Calculated properties

| crystal | space group | method | result |
|---|---|---|---|
| GaRhWTi | Imm2 | DFT (r2SCAN) | D_calc 11.36 g/cc; mean nearest-neighbor separation 2.676 Å; average distance between W and its 8 nearest neighbours 2.677 Å |
| Cu8Pt3Ni | P-3m1 | DFT (r2SCAN) | D_calc 12.73 g/cc; mean nearest-neighbor separation 2.540 Å; cell parameter a 5.258 Å; unit-cell edge length c 6.280 Å; mean distance d_avg of the 12 nearest atoms from the Pt site 2.633 Å |
| PtOsCaSi2 | I-4m2 | DFT (r2SCAN) | D_calc 9.454 g/cc; mean nearest-neighbor separation 2.559 Å; cell parameter a 4.103 Å; unit-cell edge length c 10.05 Å; mean distance d_avg of the 4 nearest atoms from the Os site 2.408 Å |
| Au2TlSb | Pm | DFT (r2SCAN) | D_calc 12.86 g/cc; mean nearest-neighbor separation 2.862 Å; cell parameter a 4.291 Å; b 3.943 Å; unit-cell edge length c 5.634 Å; angle β between the conventional lattice vectors a and c 102.6 deg |
| Fe2RuGa3 | P4/mmm | DFT-PBEsol | D_calc 9.525 g/cc; mean nearest-neighbor separation 2.501 Å; cell parameter a 2.920 Å; unit-cell edge length c 8.628 Å; average distance from the Ga site to the atoms in its nearest-neighbour shell 2.651 Å |
| TiNbAl4 | F-43m | DFT (r2SCAN) | D_calc 4.364 g/cc; mean nearest-neighbor separation 2.701 Å; cell parameter a 7.234 Å; mean distance d_avg of the 16 nearest atoms from the Ti site 3.032 Å |
| TaTi3Si2 | Cmmm | DFT (r2SCAN) | D_calc 6.823 g/cc; mean nearest-neighbor separation 2.679 Å; cell parameter a 4.078 Å; b 12.76 Å; unit-cell edge length c 3.561 Å; mean distance d_avg of the 12 nearest atoms from the Ta site 2.796 Å |
| NbVO5 | P4/nmm | HSE06+D3 | D_calc 3.891 g/cc; mean nearest-neighbor separation 1.762 Å; cell parameter a 6.717 Å; mean distance d_avg of the 4 nearest atoms from the Nb site 1.836 Å |